Simulation summary

At the MS0 level, a neutral P-site vacancy in BaMgPF [P4/nmm, tetragonal] (64 atoms/cell) (remark: doubtful: the moment doesn't fit the electron count, so bands are partly filled on this k-mesh) shows a net spin moment of the cell of 0.749 μB and a largest spin moment on one atom of 0.013 μB. According to DFT-LDA, an Ag-for-Zr substitution in zirconium trisulphide [P21/m, monoclinic] (Ag doping level: 25%) (remark: doubtful) has a net spin moment of the cell of 0.413 μB and a largest spin moment on one atom of 0.075 μB. According to r2SCAN meta-GGA, a S-for-I substitution (site 1 of 3) in CsBe2I5 [C2, monoclinic] (sublattice concentration 1/20) has a net spin moment of the cell of 1 μB and a largest spin moment on one atom of 0.397 μB. At the DFT (PBEsol) level, a Fe-for-Zr substitution in cubic zirconium pyrovanadate [Pa-3, cubic] (sublattice concentration 1/4) shows a net spin moment of the cell of 2 μB and a largest spin moment on one atom of 1.486 μB. According to r2SCAN+D3(BJ), a Sb-for-Mg substitution in MgLaNO [Pca21, orthorhombic] (sublattice concentration 1/8) has a net spin moment of the cell of 1 μB and a largest spin moment on one atom of 0.068 μB. According to DFT (PBEsol), a P-for-Se substitution in MgAl2Se4 [I-42m, tetragonal] (sublattice concentration 1/20) has a net spin moment of the cell of 1 μB and a largest spin moment on one atom of 0.381 μB. According to DFT (PBEsol), a neutral Xe interstitial in BaMnZnF6 [P312] (27-atom cell) has a net spin moment of the cell of 15 μB and a largest spin moment on one atom of 4.421 μB. At the SCAN+rVV10 level, an Ag-for-Ca substitution in brownmillerite C2A (sublattice concentration 1/8) shows a net spin moment of the cell of 1 μB and a largest spin moment on one atom of 0.409 μB. According to r2SCAN meta-GGA, a Nb-for-Mg substitution (3-fold site) in hexagonal magnesium boronitride (sublattice concentration 1/24) (remark: doubtful: the moment doesn't fit the electron count, so bands are partly filled on this k-mesh) has a net spin moment of the cell of 2 μB and a largest spin moment on one atom of 0.903 μB. According to r2SCAN meta-GGA, a neutral Br-site vacancy (site 3 of 3) in Sr4BiBr5 [C2/m, monoclinic] (30 atoms/cell) has a net spin moment of the cell of 1 μB and a largest spin moment on one atom of 0.058 μB. At the vdW-DF-C09 level, a Sb-for-Se substitution in Ag3TeSe3Br [R3m, rhombohedral] (sublattice concentration 1/12) shows a net spin moment of the cell of 1 μB and a largest spin moment on one atom of 0.512 μB. At the r2SCAN+rVV10 level, a Co-for-Ni substitution in MnNiZn6 [P4/mmm, tetragonal] (sublattice concentration 1/4) (remark: doubtful) shows a net spin moment of the cell of 14.83 μB. According to DFT (PBEsol), Na substituting for Si in Mg2SiO4 [Cmc21] (1 in 6) (remark: doubtful: the cell isn't fully relaxed) has a net spin moment of the cell of 3 μB and a largest spin moment on one atom of 0.476 μB. According to DFT (PBEsol), a Te-for-I substitution (1-fold site) in AgTl2I3 [R-3, rhombohedral] (sublattice concentration 1/18) has a net spin moment of the cell of 1 μB and a largest spin moment on one atom of 0.318 μB. According to r2SCAN+rVV10, a Pt-for-Ni substitution in CdNiC2O6 [R-3, rhombohedral] (sublattice concentration 1/7) has a net spin moment of the cell of 12 μB and a largest spin moment on one atom of 1.710 μB. According to TASK, a Br-for-Te substitution in KMgTlSiTe4 [I222, orthorhombic] (sublattice concentration 1/16) has a net spin moment of the cell of 1 μB and a largest spin moment on one atom of 0.288 μB. At the r2SCAN meta-GGA level, a neutral Ti-on-vanadium antisite defect in TiVO3 [R32, rhombohedral] (40 atoms/cell) shows a net spin moment of the cell of 1 μB and a largest spin moment on one atom of 1.873 μB. According to DFT (PBEsol), Cd substituting for Mn (site 1 of 2) in CoMn2TiO6 [R3] (1 in 8) (remark: doubtful: the moment doesn't fit the electron count, so bands are partly filled on this k-mesh) has a net spin moment of the cell of 18.84 μB and a largest spin moment on one atom of 3.781 μB. According to TASK, a H-for-O substitution (next to 5 Li and 1 U) in Li4UO5 [I4/m, tetragonal] (sublattice concentration 1/20) has a net spin moment of the cell of 1 μB and a largest spin moment on one atom of 0.718 μB. According to r2SCAN meta-GGA, a Sb-for-Ni substitution in Ni(dca)2 [P42/mnm, tetragonal] (sublattice concentration 1/4) has a net spin moment of the cell of 5 μB and a largest spin moment on one atom of 1.647 μB. According to r2SCAN+D3(BJ), Mg substituting for Ga (site 1 of 2) in GaSe [P-6m2] (1 in 16) (remark: doubtful) has a net spin moment of the cell of 0.223 μB and a largest spin moment on one atom of 0.043 μB. At the rMS-RPBEl level, a Mn-for-In substitution in NaCl-type indium monoarsenide (sublattice concentration 1/16) (remark: doubtful) shows a net spin moment of the cell of 2.343 μB. According to MS-PBEl, a neutral Ta-site vacancy in ferrous tantalate [C2/m, monoclinic] (36 atoms/cell) has a net spin moment of the cell of 19 μB and a largest spin moment on one atom of 4.086 μB. At the DFT (PBEsol) level, a C-for-O substitution (site 4 of 5) in triclinic CaGe2O5 (C doping level: 10%) shows a net spin moment of the cell of 2 μB. According to DFT-LDA, a Cu-for-Ga substitution in gallium monophosphide (sublattice concentration 1/27) (remark: doubtful) has a net spin moment of the cell of 0.383 μB and a largest spin moment on one atom of 0.059 μB. According to r2SCAN meta-GGA, a Bi-for-Te substitution (site 3 of 3) in BaAg2SiSTe3 [P1, triclinic] (Bi doping level: 16.7%) has a net spin moment of the cell of 0.926 μB and a largest spin moment on one atom of 0.227 μB. According to DFT-LDA, a neutral Cl-site vacancy (site 1 of 2) in ordered MnClBr0.5I0.5 [Cm, monoclinic] (24 atoms/cell) (remark: doubtful: the moment doesn't fit the electron count, so bands are partly filled on this k-mesh) has a net spin moment of the cell of 0.828 μB and a largest spin moment on one atom of 4.248 μB. At the r2SCAN+rVV10 level, a Cr-for-Al substitution in alpha2-trititanium aluminide (sublattice concentration 1/6) (remark: doubtful: the moment doesn't fit the electron count, so bands are partly filled on this k-mesh) shows a net spin moment of the cell of 2.039 μB and a largest spin moment on one atom of 3.230 μB. At the r2SCAN meta-GGA level, a neutral As-site vacancy (site 4 of 6) in ordered In0.25Al0.75P0.25As0.75 [P3m1, trigonal] (48 atoms/cell) (remark: doubtful) shows a net spin moment of the cell of 0.333 μB and a largest spin moment on one atom of 0.044 μB. According to vdW-DF, a Sb-for-Te substitution (site 1 of 2) in ordered Cd0.8Hg0.2S0.6Te0.4 [Cm, monoclinic] (sublattice concentration 1/6) (remark: doubtful) has a net spin moment of the cell of 0.052 μB and a largest spin moment on one atom of 0.020 μB. At the DFT (PBEsol) level, the neutral Cu interstitial in K3InCl6 [R-3, rhombohedral] (30 atoms/cell) shows a net spin moment of the cell of 1 μB and a largest spin moment on one atom of 0.227 μB. According to optPBE-vdW, an Au-for-Pb substitution in zero-dimensional perovskite tetracesium lead hexabromide [R-3c, rhombohedral] (sublattice concentration 1/4) has a net spin moment of the cell of 1.006 μB and a largest spin moment on one atom of 0.360 μB.